Compound; Symmetry; System; Method; Density of states within about 0.2 eV of the Fermi energy [states/eV per atom]
(100)-oriented tetragonal Ni3W surface; I4/mmm, #139; d_slab = 7.1 Å; mBEEF; 0.675